{"formula": "Ca-Mg-Ag compound CaMg2Ag4", "sg": "I4/mmm, no. 139", "xc": "vdW-DF2", "volume [Å^3/atom]": 22.2}
{"formula": "MgIn", "sg": "P4/mmm", "xc": "r²SCAN", "density of electronic states g(E) within roughly 0.2 eV on either side of the Fermi level [states/eV per atom]": 0.352, "mean carrier speed at the Fermi energy [10⁵ m/s]": 13.94}
{"formula": "scandium zirconium sulfide ScZrS", "sg": "P4/nmm, no. 129", "xc": "SOGGA11", "formation enthalpy [eV per atom]": -1.29}
{"formula": "lanthanum scandium sulfide La3ScS6", "sg": "P3m1, no. 156", "xc": "SCAN0", "volume [Å^3/atom]": 24.9}